1. CaAgZn10 (space group Pmmm): r²SCAN reflectance (450 nm) 69 %, reflectance (550 nm) 69 %, reflectance (633 nm) 67 %, reflectance (650 nm) 67 %
2. ZrSnGe (space group Cmcm): r²SCAN reflectance (450 nm) 55 %, reflectance (550 nm) 58 %, reflectance (633 nm) 56 %, reflectance (650 nm) 55 %
3. Zr6Ru5Al7 (space group P63/mcm): r²SCAN reflectance (450 nm) 49 %, reflectance (550 nm) 54 %, reflectance (633 nm) 57 %, reflectance (650 nm) 57 %
4. Ru2ZnSi2 (space group P4/mbm): r²SCAN reflectance (450 nm) 42 %, reflectance (550 nm) 41 %, reflectance (633 nm) 47 %, reflectance (650 nm) 47 %